Relaxed structures from a DFT study of interstitial O near the interface of Hf0.5Zr0.5O2/SiO2 on Si(001)

They can include metastable forms and reference structures, such as a clean host or a free molecule. Learned potentials proposed many of the starting structures, and made any amorphous part.

A periodic cell (H4Hf17O131Si122Zr16, charge -2), relaxed in r2SCAN:
290
Lattice="10.8885 0 0 0 10.8885 0 1.0861 -0.355 38.0228" pbc="T T T"
O 2.961 2.612 0.225
O 8.389 8.056 0.235
Si 9.36 3.605 0.281
Si 4.129 3.753 0.293
Si 9.504 9.242 0.298
Si 2.047 7.033 0.393
Si 1.764 1.535 0.521
Si 4.2 9.315 0.481
Si 7.72 1.868 0.554
Si 7.264 6.92 0.551
Si 5.799 2.72 1.645
Si 0.308 8.13 1.576
Si 8.539 0.004 1.72
Si 0.126 2.709 1.705
Si 8.444 5.252 1.703
Si 3.09 5.399 1.68
Si 5.718 8.136 1.817
Si 2.982 10.843 1.765
Si 4.416 1.342 3.027
Si 1.608 4.058 2.995
Si 9.833 6.722 2.967
Si 7.032 4.076 3.125
Si 4.388 6.728 3.137
Si 1.602 9.463 3.068
Si 7.116 9.547 3.074
Si 9.887 1.27 3.153
Si 5.73 -0.017 4.436
Si 2.996 2.693 4.359
Si 8.436 2.663 4.407
Si 0.286 5.415 4.397
Si 2.976 8.109 4.423
Si 8.477 8.108 4.364
Si 5.714 5.401 4.523
Si 0.313 10.801 4.505
Si 1.675 1.331 5.788
Si 7.082 1.334 5.797
Si 4.311 4.032 5.801
Si 9.802 4.043 5.762
Si 1.618 6.763 5.787
Si 7.114 6.787 5.798
Si 9.799 9.446 5.8
Si 4.353 9.49 5.779
Si 8.435 -0.051 7.13
Si 0.277 2.685 7.134
Si 5.701 2.685 7.139
Si 2.97 5.412 7.147
Si 5.727 8.139 7.149
Si 3.011 -0.028 7.165
Si 8.454 5.401 7.155
Si 0.264 8.1 7.164
Si 4.373 1.337 8.53
Si 9.782 1.319 8.489
Si 7.056 4.042 8.502
Si 1.615 4.067 8.508
Si 4.348 6.763 8.502
Si 9.795 6.76 8.543
Si 1.624 9.48 8.501
Si 7.085 9.505 8.517
Si 11.115 -0.067 9.843
Si 5.745 -0.016 9.882
Si 3.008 2.737 9.853
Si 8.399 2.664 9.861
Si 5.702 5.402 9.873
Si 11.145 5.398 9.898
Si 3.001 8.137 9.867
Si 8.421 8.133 9.892
Si 1.611 1.338 11.096
Si 9.726 4.044 11.215
Si 1.629 6.782 11.231
Si 7.034 6.777 11.239
Si 4.396 9.502 11.211
Si 7.074 1.323 11.303
Si 4.366 4.066 11.289
Si 9.756 9.497 11.283
Si 3.013 0.048 12.432
Si 11.1 2.616 12.454
Si 8.379 5.421 12.599
Si 3.008 5.478 12.621
Si 5.718 8.148 12.643
Si 11.155 8.133 12.6
Si 8.374 -0.075 12.713
Si 5.723 2.692 12.682
Si 1.565 4.009 13.73
Si 1.704 9.574 13.776
Si 4.32 1.284 13.963
Si 9.815 1.296 13.957
Si 9.768 6.781 13.956
Si 7.045 4.091 14.063
Si 4.285 6.898 14.064
Si 7.035 9.449 14.167
Si 2.655 2.49 15.093
Si 10.974 5.15 15.098
Si 0.589 0.155 15.187
Si 8.757 2.939 15.229
Si 5.872 5.748 15.335
Si 3.311 8.75 15.26
Si 5.135 10.369 15.269
Si 8.268 7.82 15.474
O 1.605 1.356 15.633
O 9.885 4.049 15.71
O 7.094 6.733 15.799
H 0.88 5.778 16.177
O 3.058 3.313 16.436
O 8.201 2.177 16.567
O 11.226 10.229 16.593
H 5.421 -0.094 16.67
O 5.092 5.425 16.732
O 2.525 8.648 16.733
O 8.936 8.113 16.953
Si 1.309 9.354 17.577
O 6.497 3.61 17.873
Si 7.856 2.746 18.046
Si 2.585 3.38 17.984
O 10.022 5.925 17.986
O 1.066 3.992 18.101
Si 5.307 4.674 18.14
Si 9.793 7.518 18.21
O 11.246 8.233 18.249
O 9.226 3.49 18.541
O 2.649 1.901 18.603
O 3.828 4.205 18.653
Si 10.5 4.521 18.669
O 1.969 10.264 18.739
O 7.387 1.567 19.02
O 5.913 5.611 19.307
Si 2.042 0.77 19.575
O 8.997 7.777 19.623
O 11.418 1.27 19.916
O 6.59 10.14 20.023
O 10.727 4.809 20.231
Si 7.475 0.6 20.305
O 9.075 0.306 20.452
Si 6.345 5.271 20.837
O 2.902 0.621 20.923
Si 10.339 1.072 21.083
O 7.797 4.622 21.09
Si 9.18 8.068 21.22
Hf 5.941 8.881 21.386
O 5.253 4.232 21.474
O 6.333 6.754 21.508
O 10.373 9.023 21.539
O 7.04 1.267 21.696
O 3.223 5.817 21.709
O 9.992 2.473 21.891
Zr 9.699 4.533 21.851
O 4.077 8.299 21.869
O 7.845 8.663 22.039
O 9.313 6.672 22.088
O 2.832 3.194 22.196
Si 3.858 4.424 22.242
O 1.495 7.72 22.212
O 10.967 0.338 22.383
Si 2.977 7.246 22.414
O 5.323 10.369 22.631
Hf 3.128 1.1 22.841
O 11.275 4.856 23.175
Zr 11.525 9.283 23.163
O 2.526 10.021 23.322
Zr 7.563 6.73 23.369
Hf 6.541 0.928 23.601
O 4.866 2.032 23.622
O 1.556 1.871 23.768
O 6.426 5.109 23.835
O 3.798 4.661 23.896
Hf 10.394 1.605 24.002
O 8.375 2.041 24.028
O 8.828 4.949 23.954
O 5.835 7.717 24.041
O 3.315 7.276 24.086
Hf 1.807 3.882 24.231
Zr 4.379 9.291 24.209
O 11.444 7.897 24.737
O 10.576 -0.202 24.789
Zr 10.397 6.093 24.795
O 8.696 7.547 24.827
O 6.215 10.224 24.936
Hf 4.993 6.012 25.016
O 3.679 0.394 25.101
Zr 7.473 3.694 25.061
O 10.952 3.14 25.297
O 1.361 5.538 25.513
O 6.543 1.758 25.586
Zr 4.498 2.286 25.805
O 5.548 4.109 25.934
O 2.659 3.081 25.963
Hf 2.119 7.37 26.099
O 3.673 8.831 26.117
O 6.655 6.363 26.327
O 3.739 6.095 26.57
O 8.573 9.817 26.588
O 9.733 6.066 26.651
Zr 6.769 -0.188 26.841
Hf 8.248 7.665 26.847
O 1.414 0.844 26.883
O 1.228 9.177 26.94
Hf 10.479 10.508 26.858
O 7.95 3.835 26.953
Zr 2.96 10.528 27.025
O 9.874 1.538 27.104
Hf 0.876 2.782 27.239
O 4.679 0.928 27.389
O 6.461 8.855 27.628
Zr 6.432 5.008 27.921
O 1.869 6.935 28.124
O 9.9 7.989 28.106
O 7.248 1.211 28.235
O 10.339 4 28.232
O 4.843 3.715 28.409
O 2.181 3.817 28.412
Hf 8.834 2.582 28.479
Zr 3.307 5.506 28.606
O 7.951 6.27 28.574
Hf 9.883 5.92 28.83
O 5.157 6.465 28.935
O 10.569 10.411 28.903
O 2.679 9.827 29.007
Zr 11.638 8.573 29.074
Zr 5.547 1.95 29.247
O 11.707 1.934 29.363
O 7.211 3.547 29.442
Hf 5.703 8.418 29.494
O 5.383 10.566 29.706
O 3.646 1.596 29.879
O 11.02 6.95 30.189
Hf 2.237 2.974 30.324
O 9.191 1.989 30.359
O 2.864 5.068 30.491
O 7.33 8.286 30.456
Zr 10.861 0.542 30.686
O 9.418 4.803 30.698
Hf 3.574 10.507 30.654
O 4.378 8.569 30.996
O 11.548 9.383 30.97
O 5.722 2.603 31.279
Zr 7.776 3.317 31.491
O 1.862 0.902 31.668
O 11.749 3.717 31.7
Si 10.409 4.595 31.953
Si 7.613 8.441 32.041
O 3.37 3.341 32.246
O 6.92 5.012 32.227
O 9.812 0.17 32.339
O 2.26 7.208 32.334
O 9.053 7.83 32.322
Hf 11.047 7.893 32.251
O 7.403 9.983 32.45
O 2.84 9.761 32.518
O 4.19 0.97 32.63
Si 4.717 2.521 32.569
Zr 2.386 5.172 32.615
O 7.67 1.708 32.653
O 11.085 5.842 32.708
O 6.359 7.671 32.814
Si 8.352 0.296 32.994
O 9.399 3.77 32.976
O 4.56 6.023 33.051
Hf 3.859 8.047 33.084
Si 2.694 0.352 33.221
Si 6.196 6.046 33.2
O 5.406 3.111 33.93
O 11.081 8.739 34.044
O 1.718 1.189 34.302
H 11.534 2.419 34.535
O 8.401 0.134 34.615
O 2.325 5.2 34.554
O 3.463 -0.29 34.705
Si 9.582 3.649 34.656
O 6.892 6.042 34.677
O 11.089 3.218 34.89
O 3.199 7.642 34.909
O 8.425 2.7 35.219
O 9.311 5.111 35.223
O 9.06 7.642 35.386
Si 5.261 2.618 35.495
Si 10.62 8.168 35.477
Si 2.784 0.884 35.575
O 3.719 2.195 35.608
Si 8.233 6.254 35.583
Si 2.27 6.465 35.56
Si 7.878 1.239 35.662
O 6.256 1.35 35.675
O 11.622 6.933 35.81
O 5.569 3.676 36.706
O 10.8 9.233 36.721
O 2.769 5.952 37.014
O 2.29 0.607 37.08
O 8.394 0.842 37.118
O 7.736 6.115 37.119
H 5.933 9.575 37.314
O 4.197 7.846 37.987

A periodic cell (H4Hf17O131Si122Zr16, charge -1, net moment 1 μB), relaxed in r2SCAN:
290
Lattice="10.8885 0 0 0 10.8885 0 1.0861 -0.355 38.0228" pbc="T T T"
O 2.954 2.634 0.233
O 8.383 8.078 0.236
Si 4.123 3.774 0.271
Si 9.511 9.25 0.27
Si 2.051 7.045 0.364
Si 1.777 1.534 0.493
Si 7.225 6.977 0.527
Si 4.195 9.333 0.455
Si 7.616 1.781 0.555
Si 9.263 3.527 0.559
Si 5.766 2.733 1.649
Si 0.316 8.148 1.553
Si 8.543 -0.009 1.722
Si 8.401 5.349 1.733
Si 3.099 5.425 1.665
Si 2.981 10.852 1.749
Si 0.199 2.695 1.754
Si 5.701 8.171 1.817
Si 4.402 1.345 3.031
Si 1.636 4.103 3.012
Si 9.856 6.763 2.975
Si 7.029 4.069 3.128
Si 4.388 6.747 3.131
Si 1.602 9.477 3.055
Si 7.109 9.558 3.083
Si 9.865 1.28 3.163
Si 5.727 -0.001 4.441
Si 3.001 2.711 4.367
Si 8.434 2.679 4.429
Si 0.289 5.438 4.405
Si 2.977 8.127 4.418
Si 8.48 8.129 4.371
Si 5.722 5.423 4.516
Si 0.322 10.82 4.498
Si 7.076 1.347 5.807
Si 1.676 1.35 5.79
Si 4.323 4.05 5.799
Si 9.807 4.064 5.77
Si 1.623 6.787 5.791
Si 7.12 6.803 5.8
Si 4.351 9.504 5.78
Si 9.803 9.471 5.8
Si 8.437 -0.034 7.134
Si 0.281 2.702 7.138
Si 5.703 2.703 7.147
Si 2.978 5.432 7.145
Si 5.728 8.155 7.15
Si 3.012 -0.012 7.166
Si 8.457 5.42 7.161
Si 0.267 8.123 7.166
Si 9.785 1.336 8.492
Si 4.374 1.353 8.532
Si 1.623 4.085 8.507
Si 7.059 4.06 8.507
Si 4.353 6.78 8.505
Si 9.798 6.781 8.544
Si 1.627 9.499 8.505
Si 7.088 9.52 8.517
Si 11.118 -0.05 9.847
Si 5.748 -0.001 9.88
Si 8.403 2.681 9.863
Si 3.011 2.754 9.855
Si 5.705 5.419 9.877
Si 11.152 5.417 9.895
Si 8.423 8.149 9.894
Si 3.005 8.154 9.868
Si 1.615 1.355 11.098
Si 9.732 4.062 11.212
Si 1.634 6.798 11.231
Si 7.038 6.793 11.242
Si 4.401 9.518 11.212
Si 7.077 1.338 11.302
Si 4.369 4.081 11.292
Si 9.758 9.513 11.285
Si 3.017 0.064 12.43
Si 11.104 2.632 12.453
Si 8.384 5.437 12.599
Si 3.011 5.493 12.622
Si 11.158 8.147 12.599
Si 5.722 8.163 12.645
Si 8.376 -0.06 12.713
Si 5.727 2.706 12.682
Si 1.569 4.024 13.729
Si 1.709 9.588 13.77
Si 4.324 1.297 13.963
Si 9.819 1.31 13.954
Si 9.773 6.796 13.956
Si 7.05 4.105 14.06
Si 4.289 6.91 14.064
Si 7.038 9.464 14.169
Si 2.658 2.504 15.093
Si 10.979 5.164 15.1
Si 0.591 0.165 15.184
Si 8.76 2.95 15.227
Si 5.875 5.758 15.335
Si 3.312 8.762 15.258
Si 5.136 10.383 15.27
Si 8.273 7.834 15.477
O 1.606 1.368 15.622
O 9.888 4.061 15.701
O 7.096 6.747 15.787
H 0.886 5.793 16.176
O 3.059 3.326 16.432
O 8.201 2.185 16.557
O 11.227 10.234 16.582
H 5.425 -0.078 16.669
O 5.099 5.431 16.73
O 2.522 8.652 16.723
O 8.938 8.121 16.953
Si 1.309 9.36 17.572
O 6.492 3.604 17.865
Si 7.856 2.747 18.042
Si 2.584 3.389 17.983
O 10.026 5.93 17.977
O 1.065 3.998 18.091
Si 5.309 4.675 18.14
Si 9.795 7.521 18.211
O 11.246 8.24 18.243
O 9.225 3.497 18.529
O 2.652 1.907 18.595
O 3.828 4.215 18.648
Si 10.5 4.525 18.665
O 1.975 10.271 18.726
O 7.396 1.562 19.01
O 5.923 5.608 19.304
Si 2.047 0.775 19.567
O 8.998 7.774 19.622
O 11.423 1.271 19.908
O 6.597 10.135 20.012
O 10.727 4.81 20.226
Si 7.482 0.595 20.296
O 9.081 0.301 20.445
Si 6.35 5.264 20.835
O 2.909 0.619 20.913
Si 10.345 1.067 21.076
O 7.801 4.615 21.088
Si 9.182 8.062 21.221
Hf 5.947 8.875 21.373
O 5.257 4.223 21.468
O 6.336 6.746 21.508
O 10.376 9.016 21.537
O 7.044 1.262 21.686
O 3.229 5.809 21.706
Zr 9.703 4.527 21.849
O 9.997 2.467 21.887
O 4.088 8.291 21.885
O 7.846 8.658 22.037
O 9.314 6.666 22.088
O 2.834 3.187 22.191
Si 3.863 4.415 22.237
O 1.503 7.714 22.206
O 10.977 0.332 22.374
Si 2.982 7.235 22.415
O 5.334 10.358 22.622
Hf 3.13 1.093 22.832
O 11.279 4.851 23.173
Zr 11.531 9.275 23.157
O 2.531 10.015 23.316
Zr 7.564 6.719 23.368
Hf 6.546 0.918 23.59
O 4.868 2.019 23.616
O 1.561 1.865 23.766
O 6.431 5.096 23.837
O 3.804 4.649 23.892
Hf 10.398 1.597 23.992
O 8.379 2.032 24.024
O 8.832 4.938 23.952
O 3.315 7.261 24.088
O 5.838 7.7 24.052
Hf 1.813 3.875 24.226
Zr 4.385 9.277 24.198
O 11.447 7.885 24.732
O 10.581 -0.209 24.783
Zr 10.4 6.081 24.793
O 8.698 7.533 24.829
O 6.221 10.213 24.926
Hf 4.996 5.998 25.017
O 3.683 0.382 25.1
Zr 7.479 3.682 25.06
O 10.955 3.132 25.294
O 1.363 5.526 25.514
O 6.547 1.745 25.581
Zr 4.501 2.273 25.795
O 5.553 4.096 25.937
O 2.662 3.072 25.959
Hf 2.122 7.361 26.092
O 3.675 8.82 26.11
O 6.659 6.349 26.334
O 3.741 6.082 26.571
O 8.581 9.801 26.586
O 9.735 6.051 26.654
Zr 6.779 -0.199 26.826
Hf 8.252 7.649 26.845
Hf 10.485 10.498 26.847
O 1.419 0.835 26.886
O 1.23 9.165 26.936
O 7.953 3.817 26.957
Zr 2.968 10.517 27.015
O 9.879 1.527 27.099
Hf 0.878 2.772 27.227
O 4.682 0.92 27.388
O 6.463 8.847 27.624
Zr 6.436 4.994 27.922
O 1.867 6.921 28.122
O 9.904 7.971 28.11
O 7.249 1.196 28.233
O 10.34 3.985 28.239
O 4.846 3.706 28.419
O 2.183 3.8 28.41
Hf 8.836 2.564 28.472
Zr 3.308 5.494 28.596
O 7.954 6.251 28.583
Hf 9.885 5.904 28.828
O 5.155 6.455 28.937
O 10.571 10.396 28.899
O 2.684 9.811 29.001
Zr 11.643 8.558 29.064
Zr 5.547 1.934 29.238
O 11.704 1.921 29.373
O 7.218 3.531 29.445
Hf 5.703 8.407 29.481
O 5.38 10.553 29.71
O 3.647 1.584 29.886
O 11.016 6.937 30.195
Hf 2.238 2.962 30.318
O 9.189 1.968 30.36
O 7.33 8.279 30.448
O 2.852 5.059 30.486
Hf 3.569 10.491 30.648
Zr 10.859 0.524 30.676
O 9.426 4.774 30.727
O 4.376 8.552 30.993
O 11.565 9.369 30.964
O 5.737 2.582 31.277
Zr 7.789 3.298 31.48
O 1.863 0.885 31.673
O 11.764 3.701 31.727
Si 10.422 4.575 31.977
Si 7.609 8.43 32.032
O 3.384 3.334 32.236
O 6.936 4.988 32.235
Hf 11.043 7.875 32.226
O 9.811 0.14 32.336
O 2.262 7.194 32.318
O 9.049 7.821 32.324
O 2.854 9.754 32.533
O 7.393 9.968 32.454
O 4.192 0.963 32.639
Si 4.725 2.508 32.557
Zr 2.4 5.16 32.599
O 7.68 1.7 32.663
O 11.087 5.831 32.724
O 6.354 7.651 32.801
Si 8.352 0.279 32.982
O 9.434 3.741 33.021
O 4.561 5.996 33.047
Hf 3.863 8.03 33.052
Si 2.686 0.356 33.211
Si 6.197 6.028 33.188
O 5.407 3.097 33.926
O 11.091 8.723 34.03
O 1.71 1.225 34.283
O 8.39 0.132 34.612
H 11.489 2.414 34.623
O 2.299 5.175 34.553
O 3.437 -0.27 34.721
Si 9.54 3.627 34.692
O 6.892 6.033 34.67
O 3.202 7.623 34.893
O 10.989 3.112 35.098
O 8.339 2.716 35.242
O 9.298 5.087 35.287
O 9.066 7.631 35.384
Si 5.245 2.614 35.484
Si 2.269 6.453 35.538
Si 10.628 8.159 35.457
Si 2.759 0.916 35.559
Si 7.831 1.23 35.638
O 3.697 2.226 35.627
Si 8.223 6.254 35.575
O 6.21 1.323 35.69
O 11.626 6.932 35.827
O 5.575 3.676 36.694
O 10.796 9.238 36.701
O 2.772 5.942 37.002
O 2.252 0.648 37.072
O 8.367 0.824 37.096
O 7.702 6.148 37.115
H 5.938 9.595 37.297
O 4.199 7.86 37.965

A periodic cell (H4Hf17O131Si122Zr16), relaxed in r2SCAN:
290
Lattice="10.8885 0 0 0 10.8885 0 1.0861 -0.355 38.0228" pbc="T T T"
O 8.374 8.098 0.244
Si 9.51 9.265 0.247
O 2.903 2.671 0.261
Si 4.092 3.794 0.256
Si 2.046 7.06 0.34
Si 4.173 9.367 0.428
Si 1.75 1.545 0.475
Si 7.174 7.041 0.497
Si 7.531 1.725 0.561
Si 9.157 3.497 0.829
Si 0.318 8.169 1.536
Si 5.715 2.723 1.636
Si 2.961 -0.017 1.738
Si 8.54 -0.014 1.726
Si 3.099 5.451 1.652
Si 8.388 5.46 1.731
Si 0.21 2.713 1.806
Si 5.677 8.216 1.811
Si 4.387 1.337 3.039
Si 1.661 4.134 3.026
Si 9.884 6.798 2.987
Si 1.618 9.471 3.046
Si 7.069 4.014 3.087
Si 4.408 6.749 3.115
Si 7.11 9.56 3.09
Si 9.857 1.258 3.188
Si 5.73 0.002 4.445
Si 3.011 2.718 4.373
Si 0.298 5.449 4.414
Si 2.998 8.122 4.414
Si 8.49 8.144 4.381
Si 8.451 2.662 4.456
Si 5.769 5.43 4.485
Si 0.35 10.814 4.5
Si 7.074 1.344 5.82
Si 1.687 1.359 5.794
Si 4.36 4.055 5.779
Si 9.818 4.072 5.776
Si 1.638 6.798 5.793
Si 7.141 6.804 5.798
Si 4.358 9.505 5.782
Si 9.815 9.482 5.805
Si 8.448 -0.028 7.14
Si 0.291 2.705 7.142
Si 3.006 5.441 7.133
Si 5.736 8.154 7.148
Si 3.022 -0.007 7.168
Si 5.712 2.71 7.155
Si 8.469 5.424 7.168
Si 0.279 8.132 7.17
Si 9.797 1.34 8.498
Si 4.384 1.355 8.534
Si 1.649 4.087 8.496
Si 7.071 4.065 8.511
Si 4.368 6.782 8.508
Si 9.813 6.785 8.547
Si 1.64 9.505 8.509
Si 7.103 9.515 8.515
Si 5.761 -0.001 9.877
Si 11.129 -0.047 9.851
Si 8.416 2.684 9.866
Si 3.024 2.755 9.857
Si 0.285 5.419 9.888
Si 5.718 5.421 9.883
Si 8.436 8.15 9.898
Si 3.018 8.158 9.869
Si 1.626 1.358 11.1
Si 9.748 4.066 11.208
Si 1.648 6.799 11.23
Si 7.051 6.796 11.246
Si 4.415 9.519 11.212
Si 7.089 1.338 11.301
Si 4.381 4.082 11.294
Si 9.77 9.514 11.287
Si 3.03 0.067 12.431
Si 11.114 2.635 12.455
Si 8.4 5.439 12.6
Si 3.023 5.495 12.623
Si 11.17 8.147 12.6
Si 5.733 8.165 12.647
Si 8.386 -0.06 12.714
Si 5.739 2.706 12.682
Si 1.578 4.028 13.728
Si 1.722 9.588 13.766
Si 4.335 1.299 13.965
Si 9.828 1.311 13.952
Si 9.785 6.798 13.958
Si 7.062 4.106 14.058
Si 4.299 6.913 14.064
Si 7.048 9.466 14.172
Si 2.667 2.507 15.094
Si 10.991 5.166 15.104
Si 0.6 0.162 15.182
Si 8.77 2.949 15.23
Si 5.883 5.757 15.337
Si 3.32 8.763 15.261
Si 5.146 10.385 15.273
Si 8.283 7.835 15.48
O 1.616 1.366 15.609
O 9.899 4.061 15.692
O 7.106 6.746 15.774
H 0.9 5.796 16.178
O 3.061 3.331 16.429
O 8.208 2.181 16.552
O 11.234 10.227 16.573
H 5.438 -0.074 16.67
O 5.104 5.434 16.726
O 2.526 8.649 16.717
O 8.946 8.122 16.951
Si 1.313 9.357 17.573
O 6.496 3.604 17.846
Si 7.858 2.746 18.04
Si 2.587 3.39 17.984
O 10.031 5.928 17.968
O 1.067 4 18.085
Si 5.315 4.673 18.137
Si 9.8 7.517 18.214
O 11.251 8.237 18.239
O 9.227 3.497 18.52
O 2.655 1.906 18.586
O 3.833 4.216 18.642
Si 10.502 4.525 18.665
O 1.982 10.274 18.716
O 7.393 1.563 19.005
O 5.931 5.603 19.3
Si 2.051 0.776 19.564
O 9 7.769 19.619
O 11.426 1.271 19.9
O 6.599 10.132 20.003
O 10.727 4.811 20.223
Si 7.483 0.592 20.291
O 9.084 0.301 20.433
Si 6.352 5.259 20.835
O 2.913 0.618 20.906
Si 10.347 1.065 21.069
O 7.803 4.611 21.086
Si 9.181 8.058 21.221
Hf 5.948 8.872 21.365
O 5.257 4.219 21.464
O 6.335 6.742 21.506
O 10.375 9.015 21.531
O 7.047 1.259 21.681
O 3.23 5.805 21.704
Zr 9.703 4.525 21.849
O 9.998 2.465 21.881
O 4.091 8.288 21.893
O 7.844 8.655 22.033
O 9.313 6.664 22.087
O 2.833 3.183 22.187
Si 3.863 4.41 22.234
O 1.503 7.711 22.2
O 10.98 0.33 22.366
Si 2.981 7.23 22.414
O 5.337 10.352 22.616
Hf 3.127 1.091 22.828
O 11.278 4.85 23.171
Zr 11.531 9.271 23.151
O 2.531 10.013 23.312
Zr 7.561 6.715 23.366
Hf 6.546 0.915 23.583
O 4.866 2.013 23.611
O 1.559 1.864 23.764
O 6.43 5.091 23.84
O 3.805 4.642 23.891
O 8.831 4.933 23.949
Hf 10.397 1.596 23.982
O 8.378 2.031 24.02
O 3.311 7.254 24.087
O 5.837 7.692 24.056
Hf 1.812 3.873 24.222
Zr 4.385 9.269 24.19
O 11.445 7.881 24.727
O 10.579 -0.211 24.776
Zr 10.398 6.076 24.791
O 8.695 7.527 24.83
O 6.218 10.209 24.921
Hf 4.994 5.993 25.017
O 3.679 0.379 25.099
Zr 7.479 3.677 25.059
O 10.951 3.13 25.29
O 1.359 5.522 25.515
O 6.546 1.74 25.578
Zr 4.498 2.27 25.787
O 5.551 4.091 25.941
O 2.659 3.069 25.958
Hf 2.119 7.358 26.085
O 3.672 8.816 26.104
O 6.655 6.345 26.339
O 3.737 6.077 26.572
O 8.58 9.795 26.583
O 9.729 6.044 26.655
Zr 6.78 -0.202 26.817
Hf 8.249 7.644 26.842
Hf 10.484 10.496 26.836
O 1.414 0.833 26.887
O 1.226 9.162 26.932
O 7.948 3.811 26.961
Zr 2.967 10.516 27.004
O 9.875 1.524 27.095
Hf 0.873 2.77 27.217
O 4.676 0.922 27.388
O 6.458 8.847 27.621
Zr 6.431 4.989 27.922
O 1.86 6.916 28.119
O 9.901 7.961 28.11
O 7.243 1.189 28.233
O 10.335 3.977 28.245
O 4.84 3.706 28.429
O 2.177 3.797 28.409
Hf 8.83 2.557 28.465
Zr 3.304 5.491 28.588
O 7.95 6.243 28.59
Hf 9.879 5.898 28.824
O 5.149 6.454 28.938
O 10.566 10.39 28.894
O 2.681 9.804 28.995
Zr 11.641 8.553 29.053
Zr 5.541 1.927 29.233
O 11.699 1.916 29.379
O 7.215 3.523 29.449
Hf 5.699 8.406 29.473
O 5.368 10.547 29.713
O 3.641 1.579 29.895
O 11.007 6.934 30.199
Hf 2.233 2.961 30.312
O 9.181 1.957 30.361
O 7.327 8.286 30.443
O 2.841 5.059 30.485
Hf 3.557 10.483 30.642
Zr 10.851 0.517 30.664
O 9.422 4.759 30.746
O 4.368 8.544 30.992
O 11.573 9.365 30.957
O 5.741 2.564 31.281
Zr 7.793 3.286 31.472
O 1.855 0.879 31.68
O 11.768 3.698 31.738
Si 10.425 4.569 31.99
Si 7.602 8.428 32.026
O 3.389 3.334 32.233
O 6.936 4.972 32.241
Hf 11.035 7.868 32.203
O 9.806 0.118 32.33
O 2.256 7.189 32.309
O 9.04 7.82 32.329
O 2.853 9.753 32.542
O 7.38 9.961 32.467
Si 4.722 2.499 32.552
Zr 2.401 5.157 32.586
O 4.183 0.96 32.659
O 7.687 1.698 32.675
O 11.083 5.831 32.732
O 6.346 7.641 32.79
Si 8.351 0.271 32.974
O 4.554 5.984 33.044
Hf 3.859 8.025 33.029
O 9.455 3.731 33.054
Si 2.667 0.362 33.203
Si 6.19 6.021 33.175
O 5.401 3.08 33.932
O 11.097 8.718 34.02
O 1.701 1.259 34.278
O 8.392 0.135 34.611
O 2.276 5.162 34.553
O 3.398 -0.272 34.738
H 11.463 2.424 34.698
Si 9.518 3.626 34.716
O 6.889 6.033 34.661
O 3.202 7.615 34.887
O 10.925 3.061 35.219
O 8.288 2.738 35.251
O 9.289 5.084 35.329
O 9.067 7.633 35.388
Si 10.632 8.158 35.438
Si 5.237 2.602 35.48
Si 2.265 6.449 35.52
Si 2.732 0.93 35.551
Si 7.819 1.235 35.619
Si 8.214 6.263 35.559
O 6.199 1.311 35.72
O 3.693 2.22 35.66
O 11.628 6.94 35.844
O 5.563 3.673 36.694
O 10.788 9.249 36.687
O 2.77 5.938 36.995
O 2.204 0.676 37.072
O 8.398 0.833 37.075
O 7.668 6.181 37.103
H 5.929 9.623 37.276
O 4.195 7.876 37.95
